First-principles data

According to r2SCAN+rVV10, tetragonal KTaN2 (space group No. 92) has a net magnetization of 0.00 μB per atom.

According to PBE+U, triclinic NiMn2SbO6 (space group No. 1) has a net magnetization of 0.00 μB per atom.

According to r2SCAN+rVV10, tetragonal BaHgSe2 (space group No. 140) has a density ρ of 6.52 g/cm3, a ΔE vs. competing phases of 39 meV per atom and a cohesive energy of 3.42 eV atom⁻¹.

At the r2SCAN+D4 level, trigonal Bi2Al5Se8Br5 (space group No. 156) shows a volume per atom of 28.4 A^3/atom.

According to r2SCAN+U, tetragonal bismuth ferrite (BiFeO3) (space group No. 76) has a formation energy per atom of -1.53 eV atom⁻¹.

According to r2SCAN, orthorhombic NaSb3O8 (space group No. 23) has a net magnetization of 0.00 μB per atom.

At the r2SCAN+U level, TlVCl3 (space group Pm-3m) shows an incompressibility of 41 GPa.

According to r2SCAN, orthorhombic CaNb2O4 (space group No. 26) (species: O2) has an exothermicity of the O2 uptake reaction of 7.65 eV per molecule and a relative mass taken up as O2 in the first step of 11.0 %.